1. Fe$_3$HfP$_2$ (space group C2/m, #12): r2SCAN minimum Fe–P interatomic distance 2.11 Å, minimum Hf–P interatomic distance 2.76 Å
2. Ti4Ru7Sb6 (space group Im-3m): r2SCAN electron occupation of the 3d subshell per titanium atom 2.8, E$_F$-referenced center of mass of the occupied Ti 3d partial DOS -2.15 eV, electron occupation of the 4d subshell per ruthenium atom 7.6, E$_F$-referenced center of mass of the occupied Ru 4d partial DOS -2.52 eV, electron occupation of the 5s subshell per antimony atom 1.5, E$_F$-referenced center of mass of the occupied Sb 5s partial DOS -10.74 eV
3. C5H11N13O7 (space group P-1): r²SCAN+rVV10 electron effective mass at 22° from the normal to the ac plane 7.6 m_e, effective electron mass at 26° to the [111] direction 19 m_e, effective electron mass at 15° to the [10$\bar{1}$] direction 33 m_e
4. Al$_3$NiHf (space group Pnma, #62): r2SCAN plasma energy ħω_p 3.27 eV, √⟨v_F²⟩ 4.19 ×10⁵ m/s, ρ$_0$ × λ 20.3 ×10⁻¹⁶ Ω m², smallest intraband plasma frequency 2.52 eV, ω$_p$,max 4.39 eV, resistivity × MFP along the best axis 11.6 ×10⁻¹⁶ Ω m²
5. Sr$_2$OBrCl (space group C2/m, #12): r²SCAN+rVV10 splitting of the top two valence bands 0.01 eV
6. Hf$_3$SbS$_8$ (space group R$\bar{3}$m, #166): r²SCAN+rVV10 enthalpy of formation -1.38 eV atom⁻¹
7. IrMn$_8$Mo$_3$ (space group P3m1, #156): r2SCAN volume 13.2 Å3/atom
8. Tl2FeSnF6 (space group Pmmn): r²SCAN+U Curie-Weiss temperature θ$_{CW}$ -3.9 K
9. In$_3$IrMg$_4$ (space group P4/mmm, #123): r2SCAN real part ε$_1$ of the complex permittivity for 633 nm light -23, imaginary part of the relative permittivity at 633 nm 18
10. GdNi(SO4)(OH)3 (space group Pnma): HSE06 magnitude of the largest Gd magnetic moment within atomic spheres 6.89 Bohr magnetons, magnitude of the largest Ni magnetic moment within atomic spheres 1.72 Bohr magnetons
11. MnNi6Ir (space group P4/mmm): r2SCAN real part ε$_1$ of the complex permittivity for 633 nm light -9.9, imaginary part of the relative permittivity at 633 nm 27
12. AlCuTi (space group P$\bar{6}$2m, #189): r2SCAN Bader volume averaged over Ti sites 11.4 Å³, Bader volume averaged over Cu sites 20.7 Å³, Bader volume averaged over Al sites 11.2 Å³
13. LaSr$_2$Sb$_2$ (space group P$\bar{3}$m1, #164): r²SCAN+rVV10 E$_F$-referenced center of mass of the occupied Sb 5p partial DOS -2.45 eV
14. BaLiRb$_2$Br$_5$ (space group Cmc2$_1$, #36): HSE06 calculated E$_{gap}$ 5.45 eV
15. Cr$_5$C$_2$ (space group C2/c, #15): r2SCAN C11 320 GPa, C12 84.7 GPa, C13 76.7 GPa, C22 284 GPa, C23 91.1 GPa, C33 445 GPa
16. C-type CrP$_3$O$_9$: r²SCAN+U enthalpy of formation -2.43 eV atom⁻¹